Simulation summary

Within PET-OMat-S+D3(BJ) (machine-learned potential), a two-dimensional crystal of Hf₂SnS₅Se (space group No. 8) (1 monolayer) is found to have an enthalpy of formation of -1.1 eV per atom.
Within GGA-PBEsol, TiRuFeAl(110) (space group No. 216) (4.2-Å-thick slab) is found to have a magnetic moment per atom of 0.4 μ_B/atom.
Co₄PtNi₈(100) (space group No. 12) (7.8-Å-thick slab) was studied in HSE12s (remark: doubtful: the cells may be in different spin or electronic states, so their differences needn't come from the stated change), where its WF equals 4.0 eV.
Within HSE06, neutral Vac_O (site 3 of 9) in aluminum(III) oxide (Al₂O₃) (space group No. 6) (30-atom cell, Al-rich growth conditions) is found to have an energy of formation of 1.5 eV.
Within r²SCAN, Sc5BiSb3Te (space group Cm) is found to have an enthalpy of formation of -1.1 eV per atom.
Rb₄IrO₄ (space group No. 12) was studied in GGA-PBEsol, where its highest spin moment of any atom equals 1.275 μ_B.
Within GGA-PBEsol, Mg₆In₂Ga(101̄0) (space group No. 189) (20.8-Å-thick slab) is found to have a surface energy σ of 0.7 J/m^2.
Within r²SCAN+rVV10, the (100) surface of W2Mo8Cr (space group C2/m) (22.9 Å film) is found to have a surface energy σ of 4.1 J/m^2.
Within HSE06+D3, a two-dimensional crystal of copper aluminium ditelluride (CuAlTe₂) (space group No. 6) (2-layer slab) (remark: doubtful) is found to have a cleavage energy of 0.2 J/m^2.
Co₃Pt₂Cu₇ (space group No. 10) was studied in EAM (force field), where its bulk modulus B_0 equals 160 GPa.
Mg₂Y₃Ag(110) (space group No. 123) (5.2-Å-thick slab) was studied in PET-MAD-S 1.6 (machine-learned potential), where its surface energy σ equals 1.0 J/m^2.
A two-dimensional crystal of ZrSnS₄ (space group No. 11) (1 monolayer) was studied in HISS, where its electron affinity equals 5.1 eV.
A slab cut parallel to the (110) plane of ScPt (around 14 angstroms thick, outermost platinum swapped out for iridium) was studied in GGA-PBEsol, where its WF equals 3.9 eV.
Within HSE06, Ti₂ZrMoSe₈ (space group No. 12) (remark: doubtful: differences from other cells or methods may come from unequal k-meshes, smearings or other settings) is found to have a spin polarisation in the vicinity of the Fermi level of 65.16 %.
PdNi4 (space group C2/m) was studied in MEAM (force field), where its arithmetic mean of the Voigt and Reuss shear moduli equals 76.82 GPa, its Hill-averaged Young's modulus equals 202.7 GPa, its Hill-averaged Poisson ratio equals 0.320, its aggregate compressional wave velocity V_P equals 5.499 km s⁻¹, its polycrystalline transverse sound velocity equals 2.832 km s⁻¹ and its elastic Debye temperature θ_D equals 414.4 K.
Co substituting for Rh in RhPd6Ni (space group P4/mmm) (1 in 4) was studied in GGA-PBEsol, where its a equals 3.816 Å, its lattice constant c equals 7.652 Å, its average distance from the impurity site to the 12 nearest atoms equals 2.693 Å and its volumetric strain based on volume per atom equals -0.508 %.